Calculated properties

With DD-PBE0 on HSE06 geometries, we obtain for the Zr_Hf–Lu_Hf center in monoclinic HfO2 (charge 0, spin 1/2, about C1 symmetry, nucleus: Lu with 7 O at 2.14 to 2.33 Å, part of the defect, 2.25 Å from the atom with the most spin) a Voronoi spin population of the atom of -0.001 electrons.
Calculations on the Mg_Si–C_Si center in 4H-SiC (space group P63mc, No. 186) (4H polytype, charge +1, spin 3/2, on the hexagonal site of Si and the quasi-cubic site of Si, about Cs symmetry, nucleus: Si with 4 C at 1.87 to 1.88 Å, 1.87 Å from the atom with the most spin) with PBEsol on HSE06 geometries yield a Voronoi spin population of the atom of 0.011 electrons.
With HSE06, we obtain for the Bi_Si–Au_Si center in diamond cubic Si (space group Fd-3m, No. 227) (charge +1, spin 3/2, about C3v symmetry, nucleus: Bi with 3 Si at 2.62 Å and 1 Au at 2.75 Å, part of the defect, 2.75 Å from the atom with the most spin) (remark: the ground state is unsure) a Voronoi spin population of the atom of 0.224 electrons, a l = 0 projected spin population in the atom's PAW sphere of 0.021 electrons, an atomic p spin population ρ_p (PAW sphere) of 0.130 electrons and an integrated d spin density inside the atomic PAW sphere of 0.005 electrons.
Calculations on the N_Ge–In_Ge center in diamond-cubic Ge (space group Fd-3m, No. 227) (at the measured lattice, charge -1, spin 1/2, about C3v symmetry, nucleus: Ge with 4 Ge at 2.45 to 2.48 Å, 4.21 Å from the atom with the most spin, mean of 6 alike) with PBEsol on HSE06 geometries (remark: the cell is far too small for this state; sensitive to the k-mesh) yield a Voronoi spin population of the atom of 0.015 electrons.